When tetragonal Au$_5$AgGa$_2$ [I4/mcm] is calculated with HSEsol, the density of states within about 0.4 eV of the Fermi energy is 0.200 states/eV per atom.
We ran HSE06 on Pt at the Cr position (PtCr) in monoclinic KCrO$_2$ [C2/m] (sublattice concentration 1/8) and found that its calculated maximum gap around the Fermi energy is 2.606 eV, its calculated occupied-unoccupied gap is 2.606 eV and its maximum site-projected spin moment is 2.886 μB.
When a (100)-cut slab of VGeSb (slab thickness of about 7 Å, indexed in the ordered cell, V atoms nearest the surface replaced with Nb) is calculated with PBEsol, the mean nearest-neighbor separation is 2.658 Å, the geometric thickness (center to center of the outermost atoms) is 5.596 Å and the substituent–host NN distance in the slab is 2.591 Å.
When a neutral Ag vacancy in a sheet of Ag2HfCl6 (36-atom cell, from the pure elements) is calculated with PBEsol, the defect formation energy is 0.62 eV.
We ran HSE06 on a hexagonal Sc$_3$RhAl$_3$Si$_2$(10$\bar{1}$0) slab [P$\bar{6}$2m] (thickness t = 17.1 Å) and found that its calculated energy gap is 0.00 eV.
We ran HSE06 on monoclinic Ti$_2$TaNbSe$_8$ [Cm] and found that its density of states within about 0.4 eV of the Fermi energy is 0.280 states/eV per atom.
We ran r²SCAN+SOC on a tetragonal Ba$_2$Cd(110) slab [I4/mmm] (thickness t = 8.9 Å) and found that its calculated energy gap is 0.00 eV.
We ran vdW-DF-cx on orthorhombic WReS$_4$ [Pmmn] and found that its density of states within about 0.4 eV of the Fermi energy is 0.406 states/eV per atom.
When monoclinic Fe$_3$Pt$_4$Ni$_2$ [C2/m] is calculated with r2SCAN, the a-axis length is 8.295 Å, the b-axis length is 3.831 Å, the cell parameter along the c axis is 7.952 Å, the crystal density is 14.67 g/cm^3, the mean nearest-neighbor separation is 2.587 Å and the β angle of the conventional unit cell is 107.4 °.
When a trigonal Cd$_2$ZnS$_2$Te(11$\bar{2}$0) slab [P3m1] (thickness t = 4.1 Å) is calculated with HSE06, the calculated E$_g$^dir is 3.145 eV.
When rhombohedral La$_3$Au$_3$As$_2$PH$_3$ [R3] is calculated with PET-OMat-S+D3(BJ) (machine-learned potential), the enthalpy of formation is -0.84 eV per atom.
We ran PBEsol on Al at the Cd position (AlCd) in tetragonal Cs$_2$Cd$_2$AsBi [P4mm] (sublattice concentration 1/8) and found that its ΔE$_{sub}$ is 0.18 eV.
We ran r2SCAN on a monoclinic Au$_6$Ag$_2$In(001) slab [C2/m] (thickness t = 8.2 Å) and found that its E$_{surf}$ is 1.11 J m⁻².
When orthorhombic Al$_2$B$_3$As$_3$Sb$_2$ [Imm2] is calculated with PET-MAD-S 1.6 (machine-learned potential), the modulus of rigidity (Hill average) is 56.06 GPa, the E$_{Hill}$ is 138.2 GPa, the Poisson's ratio (Voigt–Reuss–Hill average) is 0.232, the Vickers hardness (empirical model) is 8.465 GPa, the polycrystalline longitudinal sound velocity is 5.757 km s⁻¹ and the transverse acoustic velocity v$_T$ in polycrystalline form is 3.400 km s⁻¹.
We ran r²SCAN+SOC on Bi at the Sb position (BiSb) in tetragonal Ba$_2$Mg$_4$Sn$_3$Sb [P$\bar{4}$m2] (sublattice concentration 1/4) (remark: doubtful) and found that its density of states within about 0.4 eV of the Fermi energy is 0.210 states/eV per atom.
When a freestanding sheet of PdZrWSe$_6$ is calculated with HSE03+SOC, the density of states within about 0.4 eV of the Fermi energy is 0.198 states/eV per atom.